Calculated properties

Within r2SCAN, Rh substituting for Sr in Sr2CuO3 (Immm) (1 in 10) (remark: doubtful: the cells may differ in a second way, such as a distortion that only some of them made, so their differences needn't come from the stated change) is found to have a mean distance from the doped site to its 7 nearest neighbours of 2.364 Å.
A silver-for-gold substitution in CaAu<sub>2</sub>Zn<sub>2</sub>Ga<sub>2</sub> (R-3m, No. 166) (with 25% silver) was studied in r2SCAN, where its mean distance from the doped site to its 7 nearest neighbours equals 2.647 Å.